First-principles data

Compound; Functional; Remark; log10(kf/s⁻¹) at 200 °C; log10(kf/s⁻¹) at 300 °C; log10(kf/s⁻¹) at 400 °C
the reaction Ir(C2H4)(Cp)* → Ir(C2H4)* + (Cp)* on Ir(111); harmonic transition-state theory on r²SCAN+rVV10//rev-vdW-DF2; "the same calculation in rev-vdW-DF2 missed its lab check on barriers; an adsorbate's ring lies on the surface, and has nearly left its metal"; 9.2; 9.9; 10.4